Simulation summary

r2SCAN+rVV10 gives Fm-3m Pt(111) on Pm-3m MgAg(110), fit 4 a work of separation of 3.35 J/m², a shortest distance across of 2.49 Å and a contact potential of 1.60 eV. r2SCAN+rVV10 gives Ta5Si3(110) (I4/mcm) deposited on RbPrSe2(10-11) (R-3m) (remark: this method failed a lab check: work of separation) a work of separation of 1.25 J/m².